## freestanding (-101)-oriented monoclinic HfO$_{2}$ (P21/c) thin film with a thickness of 6 cation layers, clean surface
HSE06 on r²SCAN+rVV10 geometries results
remark: not checked against measurements
surface energy (mean of both faces): 1.4 J/m²
energy relative to the bulk monoclinic (P21/c) phase: 520.8 meV per cation
magnitude of the difference between its faces' vacuum levels: 0.00 eV

## a free-standing (001) film of 6 cation layers cut from antipolar orthorhombic (Pbca) ZrO2, indexed on a 10.1 × 5.3 × 5.1 Å cell, with 2 H2O taken up on each face per 53 Å² cell
r²SCAN+rVV10 results
remark: this method missed its lab check
surface energy (mean of both faces, relative to the crystal and free H2O at 0 K): 0.6 J/m²
energy change from the bare film (per H2O taken up, negative if favorable): -2.336 eV

## vacuum-separated Hf$_{0.5}$Zr$_{0.5}$O$_{2}$ (011) slab containing 8 cation planes and constructed from the non-centrosymmetric orthorhombic structure (space group Pca2_1), polar axis c, Hf and Zr in alternate planes, at -1.5% biaxial strain, with 1 × (OH⁻ added on the positive face and H⁺ added on the negative face) per 36 Å² cell
r²SCAN on r²SCAN+rVV10 geometries results
remark: not checked against measurements
surface energy (mean of both faces, relative to the equally strained crystal and free H2O at 0 K): 1.2 J/m²
energy relative to the bulk monoclinic (P21/c) phase without strain and free H2O at 0 K: 406.3 meV per cation
energy of the equally strained crystal that it was cut from relative to the bulk monoclinic (P21/c) phase without strain: 78.8 meV per cation